## AlH3(NEtMe2) adsorbed on α-cristobalite SiO2(101) with 4.9 single silanols per nm², coverage 0.61 per nm², intact
rev-vdW-DF2//r2SCAN+rVV10 results
remark: the same calculation in r2SCAN+rVV10 missed its lab check
adsorption energy (negative if bound): -0.75 eV